Calculated properties

amorphous HfO2 on amorphous Al2O3, Hf atom (bonded to 7 O at 2.05 to 2.37 Å; 2.9 Å from the defect's centre; 3.1 Å into the amorphous HfO2 from the interface) at an O vacancy (charge +1; spin moment 1 μB; 1.7 Å into the amorphous HfO2 from the interface) in a stack / PBEsol ΔSCF on HSE06 geometries (remark: atoms' shifts narrowly missed their lab check; one small model of the interface; includes a wider rearrangement of the stack; the carrier is trapped on other atoms nearby; includes a move of the unpaired electrons, which photoemission may not show; the frozen core made Hf's shifts 21% too large in test molecules) / final-state contribution to the Hf 4f core-level shift relative to the same atom without the defect -0.24 eV